Calculated properties

At the r2SCAN level, 3C-SiC (space group F-43m) with 1.56% of the Si atoms replaced by P (7.6×10²⁰ cm⁻³) (neutral dopants in a periodic supercell, undoped r2SCAN lattice parameters, without SOC) (remark: the same calculation in HSE06 missed its lab check) shows a Fermi level with the valence band maximum set to zero of 2.120 eV, an electron optical effective mass of 0.346 m₀ and an ω<sub>p</sub> (unscreened) of 1.74 eV.